Simulation summary

1. aluminum nitride, substitutional Cd impurity at the Al site (CdAl), charge 0, spin 1/2, about C3v symmetry, nucleus: Al with 4 N at 1.87 to 1.90 Å, 1.9 Å from the atom with the most spin, mean of 3 alike: HSE (remark: the isotropic part lacks core polarization) principal ²⁷Al hyperfine value (smallest in size) -20.8 MHz, principal ²⁷Al hyperfine value (middle in size) -22.8 MHz, principal ²⁷Al hyperfine value (largest in size) -23.4 MHz
2. sapphire (alumina), Zr–Zr defect pair (ZrAl–ZrAl), charge +1, spin 1/2, about D3 symmetry, nucleus: Al with 6 O at 1.83 to 2.01 Å, 3.51 Å from the atom with the most spin, mean of 6 alike: HSE (remark: the isotropic part lacks core polarization) principal ²⁷Al hyperfine value (smallest in size) 1.80 MHz, principal ²⁷Al hyperfine value (middle in size) 1.83 MHz, principal ²⁷Al hyperfine value (largest in size) 2.93 MHz